Calculated properties

1. α-cristobalite SiO2(101) with 4.9 single silanols per nm², reaction Si-O-H* + AlMe3 → Si-O-AlMe2* + CH4 (next cycle's ligand exchange; following O-H* + SiCl4 → O-SiCl3* + HCl and then O-SiCl3* + H2O → O-SiCl2(OH)* + HCl and then O-SiCl2(OH)* + H2O → O-SiCl(OH)2* + HCl and then O-SiCl(OH)2* + H2O → O-Si(OH)3* + HCl; the grafted Si is bonded to one O of the surface), 1.63 nm² cell: transition-state theory on HSE06-D3(BJ)//r²SCAN+rVV10 (remark: r2SCAN+rVV10 missed its lab check on barriers) base-10 logarithm of the forward reaction rate constant (s⁻¹) from the adsorbed complex at 100 °C 7.3, base-10 logarithm of the forward reaction rate constant (s⁻¹) from the adsorbed complex at 200 °C 8.6, base-10 logarithm of the forward reaction rate constant (s⁻¹) from the adsorbed complex at 300 °C 9.4, base-10 logarithm of the forward reaction rate constant (s⁻¹) from the adsorbed complex at 400 °C 10.0